Calculated properties

A Si-on-Ge substitution in trigonal Sc₃NiGa₃Ge₂ (P31m, No. 157) (substitution level 1/6) was studied in PBEsol, where its density of states within about 0.4 eV of the Fermi level equals 0.473 states/eV per atom.

Within PBEsol, the (110) surface of CrMn2Al (P4/mmm) (4.0 Å film) (remark: doubtful) is found to have a density of states within about 0.2 eV of the Fermi level of 0.647 states/eV per atom, a spin polarisation near the Fermi level of -12.57 % and a largest spin moment on one atom of 2.281 μB.